With r²SCAN+U, we obtain for TlCoS2O8 (C2/m, No. 12) a modulus of the Co atomic spin moment with SO coupling of 3.05 Bohr magnetons.

With r²SCAN+rVV10, we obtain for Tl2YPuS4 (P2/m) a modulus of the Pu atomic spin moment with SO coupling of 4.52 Bohr magnetons.

Calculations on RbZnNpS3 (Cmcm) with r²SCAN+rVV10 yield a modulus of the Np atomic spin moment with SO coupling of 3.49 Bohr magnetons.

With r²SCAN+rVV10, we obtain for PaHg2Br4 (C2/m, No. 12) a modulus of the Pa atomic spin moment with SO coupling of 0.88 Bohr magnetons.

With r²SCAN+U, we obtain for Sr2YUO6 (P21/c) a modulus of the U atomic spin moment with SO coupling of 0.84 Bohr magnetons and a net μ_spin (SOC) of 0.95 μB per formula unit.

Calculations on Pt4Ni3V (I4/mmm, No. 139) with r2SCAN yield a modulus of the V atomic spin moment with SO coupling of 0.69 Bohr magnetons, a modulus of the Pt atomic spin moment with SO coupling of 0.18 Bohr magnetons and a net μ_spin (SOC) of 2.01 μB per formula unit.

Calculations on RaMnN2 (Cmce) with r2SCAN yield a modulus of the Mn atomic spin moment with SO coupling of 1.98 Bohr magnetons.

With r²SCAN+U, we obtain for ZnCoSnF6 (P312) a modulus of the Co atomic spin moment with SO coupling of 2.64 Bohr magnetons.

Calculations on NaUSb2S6 (R3) with r²SCAN+rVV10 yield a modulus of the U atomic spin moment with SO coupling of 1.09 Bohr magnetons and a net μ_spin (SOC) of 0.93 μB per formula unit.

Calculations on NpU3Cs3S8 (R-3m, No. 166) with r²SCAN+rVV10 yield a modulus of the U atomic spin moment with SO coupling of 2.23 Bohr magnetons, a modulus of the Np atomic spin moment with SO coupling of 3.44 Bohr magnetons and a net μ_spin (SOC) of 11.52 μB per formula unit.

Calculations on RuYbGe (P4/nmm, No. 129) with r2SCAN yield a modulus of the Yb atomic spin moment with SO coupling of 0.14 Bohr magnetons and a net μ_spin (SOC) of 0.13 μB per formula unit.

Calculations on Au2PtPd6 (C2/m, No. 12) with r2SCAN yield a modulus of the Pd atomic spin moment with SO coupling of 0.00 Bohr magnetons, a modulus of the Pt atomic spin moment with SO coupling of 0.00 Bohr magnetons and a net μ_spin (SOC) of 0.00 μB per formula unit.